Computed values

| crystal | space group | theory | volume [Å³ per atom] |
|---|---|---|---|
| VMn2Sn | Fm-3m | PET-OMat-S (machine-learned potential) | 13.7 |